First-principles data

a collision-limit estimate on r2SCAN-D4//PBE0-D3(BJ) predicts that the gas-phase reaction ZnMe2(NMe3) → ZnMe2 + NMe3 (remark: not checked against measurements; at the collision or kT/h limit) has a log10 of an upper bound on the high-pressure rate constant in s⁻¹ (300 °C) of 13.1.
a collision-limit estimate on r2SCAN-D4//PBE0-D3(BJ) predicts that the gas-phase reaction RhCp(CO)2 → Rh(CO)2 + Cp (remark: not checked against measurements) has a log10 of an upper bound on the high-pressure rate constant in s⁻¹ (200 °C) of -19.7, a log10 of an upper bound on the high-pressure rate constant in s⁻¹ (300 °C) of -12.7 and a log10 of an upper bound on the high-pressure rate constant in s⁻¹ (400 °C) of -7.8.
a collision-limit estimate on r2SCAN-D4//PBE0-D3(BJ) predicts that the gas-phase reaction BMe2(hmds) → BMe2 + hmds (hmds: bis(trimethylsilyl)amido) (remark: not checked against measurements) has a log10 of an upper bound on the high-pressure rate constant in s⁻¹ (200 °C) of -32.5, a log10 of an upper bound on the high-pressure rate constant in s⁻¹ (300 °C) of -23.1 and a log10 of an upper bound on the high-pressure rate constant in s⁻¹ (400 °C) of -16.5.
a collision-limit estimate on ωB97M-V//PBE0-D3(BJ) gives the gas-phase reaction Zr(OMe)3(OtBu) → Zr(OMe)3 + OtBu (remark: not checked against measurements) a log10 of an upper bound on the high-pressure rate constant in s⁻¹ (200 °C) of -32.9, a log10 of an upper bound on the high-pressure rate constant in s⁻¹ (300 °C) of -23.6 and a log10 of an upper bound on the high-pressure rate constant in s⁻¹ (400 °C) of -17.0.